formula & space group & theory & DOS at the Fermi level [per eV per atom] \\
\hline
tetragonal HfZrSb & I4/mmm & DFT-r2SCAN & 0.57 \\
rhombohedral Sc$_4$CoPd$_2$ & R$\bar{3}$m & DFT-r2SCAN & 0.49 \\
Ba2Ag4Sb3As & P-4m2 & r2SCAN+rVV10 & 0.37 \\
rhombohedral MgAu$_4$Zn$_2$In & R$\bar{3}$m & DFT-r2SCAN & 0.26 \\
tetragonal ordered SrIn$_{0.5}$Al$_{3.5}$ & P$\bar{4}$m2 & DFT-r2SCAN & 0.20 \\
Y2PI2 & P-3m1 & r2SCAN+rVV10 & 0.28 \\
triclinic Mg$_2$Pd$_6$BAs & P$\bar{1}$ & DFT-r2SCAN & 0.34 \\
hexagonal VCrB$_4$ & P6/mmm & DFT-r2SCAN & 0.32 \\
MnIr6In5 & Cmmm & DFT-r2SCAN & 0.19 \\
tetragonal CrRuIr$_2$ & P4/mmm & DFT-r2SCAN & 0.71 \\
tetragonal HfPd$_7$Ga$_2$ & I4/mmm & DFT-r2SCAN & 0.35 \\
cubic Ba$_2$FeRhO$_6$ & Fm$\bar{3}$m & r2SCAN+U & 0.29 \\
rhombohedral CaIn$_8$Bi$_6$ & R$\bar{3}$ & r2SCAN+rVV10 & 0.40 \\
orthorhombic YNiSn & Pnma & DFT-r2SCAN & 0.52 \\
tetragonal Ta$_8$Nb$_{21}$ & I4/m & DFT-r2SCAN & 1.35 \\
Zr4AlSi & I422 & DFT-r2SCAN & 0.75 \\